First-principles data

We ran vdW-DF on a neutral Zr_W center in ZrV₄W in No. 216 (24-atom cell, from the pure elements) (remark: doubtful: it includes the strain energy of another functional's geometry) and found that its defect formation energy is 0.74 eV.